| Compound | Symmetry | System | Theory | Result |
|---|---|---|---|---|
| HfTiPd2 | I4/mmm | (213) surface | r²SCAN | surface formation energy 1.82 J m-2 |
| Ni3GaAlSi4 | Imm2 | (101) surface, sites: 2 | RPA, on RPBE's structures | adsorption energy ΔE_ads of H at the random-phase approximation (RPA) level -0.38 eV; E_ads^RPA(CO) -0.50 eV; ΔE_H* − ΔE_CO* at the RPA level 0.12 eV |
| TiH6C2P2O6 | P63 | - | r2SCAN+rVV10 | bulk modulus B 12 GPa |
| ZnPt11Sn12Te12 | P1 | - | r2SCAN+rVV10 | volume per atom 23.3 A^3/atom |
| BaSnSb2 | I4/mcm | - | r2SCAN+rVV10 | net spin moment 0.00 μ_B/atom |
| Hf4C2O | C2/m | - | r²SCAN | formation enthalpy -1.41 eV atom⁻¹ |
| Rh5IrSe8 | P2/m | (101) surface | r²SCAN | WF 5.04 eV |
| Ge3Si5B20 | P1 | - | r²SCAN | calculated minimum direct band gap 1.89 eV |